{"compound": "Cd2FeI6", "space_group": "C2/m", "method": "r²SCAN+U+rVV10", "Fe–I nearest-neighbor distance [Å]": 2.87, "Cd–I nearest-neighbor distance [Å]": 2.98}
{"compound": "triclinic InCSO3F3", "space_group": "P-1, triclinic", "method": "r²SCAN+rVV10", "C–F nearest-neighbor distance [Å]": 1.33, "S–O nearest-neighbor distance [Å]": 1.45, "In–O nearest-neighbor distance [Å]": 2.54}
{"compound": "rhombohedral K2TlGaF6", "space_group": "R-3, rhombohedral", "method": "r²SCAN", "Ga–F nearest-neighbor distance [Å]": 1.90, "K–F nearest-neighbor distance [Å]": 2.63, "Tl–F nearest-neighbor distance [Å]": 2.70}
{"compound": "monoclinic Ti4W2C3S3", "space_group": "C2/c, monoclinic", "method": "r²SCAN", "W–C nearest-neighbor distance [Å]": 2.10, "Ti–C nearest-neighbor distance [Å]": 2.13, "Ti–S nearest-neighbor distance [Å]": 2.53}
{"compound": "ZrTa2Co9", "space_group": "R-3m", "method": "r²SCAN", "distance between nearest cobalt atoms [Å]": 2.36, "Ta–Co nearest-neighbor distance [Å]": 2.74, "Zr–Co nearest-neighbor distance [Å]": 2.75}
{"compound": "orthorhombic Ba2OS", "space_group": "Pmn21, orthorhombic", "method": "r²SCAN+rVV10", "Ba–O nearest-neighbor distance [Å]": 2.56, "Ba–S nearest-neighbor distance [Å]": 3.11}
{"compound": "rhombohedral Mg2FeNbO6", "space_group": "R3, rhombohedral", "method": "r²SCAN+U", "Nb–O nearest-neighbor distance [Å]": 1.91, "Fe–O nearest-neighbor distance [Å]": 1.93, "Mg–O nearest-neighbor distance [Å]": 2.03}
{"compound": "monoclinic RbCa2PuCl8", "space_group": "P2/m, monoclinic", "method": "r²SCAN+rVV10", "Ca–Cl nearest-neighbor distance [Å]": 2.70, "Pu–Cl nearest-neighbor distance [Å]": 2.70, "Rb–Cl nearest-neighbor distance [Å]": 3.09}
{"compound": "cubic Sr4GeP4", "space_group": "P-43n, cubic", "method": "r²SCAN+rVV10", "Ge–P nearest-neighbor distance [Å]": 2.35, "Sr–P nearest-neighbor distance [Å]": 3.08}
{"compound": "BaAgCrTe3", "space_group": "P21/m", "method": "r²SCAN+rVV10", "Cr–Te nearest-neighbor distance [Å]": 2.72, "Ag–Te nearest-neighbor distance [Å]": 2.80, "Ba–Te nearest-neighbor distance [Å]": 3.47}
{"compound": "orthorhombic CaTbCuSe2S", "space_group": "Cmcm, orthorhombic", "method": "r²SCAN", "Cu–S nearest-neighbor distance [Å]": 2.38, "Cu–Se nearest-neighbor distance [Å]": 2.45, "Tb–S nearest-neighbor distance [Å]": 2.79, "Ca–S nearest-neighbor distance [Å]": 2.89}
{"compound": "Sc6CP2Se3", "space_group": "C2/m", "method": "r²SCAN", "Sc–C nearest-neighbor distance [Å]": 2.30, "Sc–P nearest-neighbor distance [Å]": 2.59, "Sc–Se nearest-neighbor distance [Å]": 2.69}
{"compound": "Bi9Si6O26", "space_group": "P1", "method": "r²SCAN", "Si–O nearest-neighbor distance [Å]": 1.60, "Bi–O nearest-neighbor distance [Å]": 2.12}
{"compound": "tetragonal YCo4Si6", "space_group": "I-42m, tetragonal", "method": "r²SCAN", "Co–Si nearest-neighbor distance [Å]": 2.18, "Y–Co nearest-neighbor distance [Å]": 2.89}
{"compound": "rhombohedral Rb3Sc3CrSe8", "space_group": "R-3m, rhombohedral", "method": "r²SCAN+rVV10", "Cr–Se nearest-neighbor distance [Å]": 2.60, "Sc–Se nearest-neighbor distance [Å]": 2.70, "Rb–Se nearest-neighbor distance [Å]": 3.36}
{"compound": "Sc2CuSi", "space_group": "Amm2", "method": "r²SCAN", "Cu–Si nearest-neighbor distance [Å]": 2.42, "Sc–Cu nearest-neighbor distance [Å]": 2.79, "Sc–Si nearest-neighbor distance [Å]": 2.79}